YZn on Si(110) was studied in r²SCAN with HSE06 band edges (remark: this method failed its lab check), where its φ_Bn equals 0.31 eV and its φ_Bp equals 0.81 eV. Within r²SCAN, RhSn2 on AlGaN2(000-1) is found to have an interfacial energy of 2.08 J m-2.